DFT results

Compound	Symmetry	Functional	Result
Sr₃PtIn	#12	DFT (r2SCAN)	EFG tensor eigenvalue Vzz for Pt 11.1 ×10²¹ V/m²; EFG asymmetry (Pt) 0.31
LaIr2AlB	Cmcm	DFT (r2SCAN)	EFG tensor eigenvalue Vzz for Ir -14.9 ×10²¹ V/m²; EFG asymmetry (Ir) 0.08